Calculated properties

beta-beryllia
functional: LDA+U
lowest optical phonon at the zone centre (negative if imaginary): 180.9 cm⁻¹
mean electronic relative permittivity: 3.017
long-wavelength refractive index (mean over directions): 1.737
birefringence (extraordinary less ordinary index): -0.015
experiment: BeO (P63mc): electronic permittivity 3 (optical dielectric constant); BeO (bromellite (wurtzite type), P63mc): refractive index 1.719 (at 589 nm); BeO (bromellite, P63mc): size of the birefringence 0.015 (at 589 nm)

PdRuF$_6$ (R$\bar{3}$), +1% biaxial strain in the (0001) plane
functional: r2SCAN
lowest optical phonon at the zone centre (negative if imaginary): -857.5 cm⁻¹